Calculated properties

formula	symmetry	system	functional	result
trigonal Te	-	+1.5% uniaxial strain along [11-20], other dimensions held	LDA	lowest optical phonon at the zone centre (negative if imaginary) 78.79 cm⁻¹
CoAgAl2 intermetallic	P4/mmm, tetragonal	-	GGA-PBEsol	lowest optical phonon at the zone centre (negative if imaginary) 89.82 cm⁻¹
LiTaTeO6	Imma, orthorhombic	-	GGA-PBEsol	lowest optical phonon at the zone centre (negative if imaginary) -241.8 cm⁻¹; mean electronic relative permittivity 3.927; long-wavelength refractive index (mean over directions) 1.982
CaGdCuO4	I4mm	-	MACE-MPA-0 (machine-learned potential)	lowest optical phonon at the zone centre (negative if imaginary) 49.79 cm⁻¹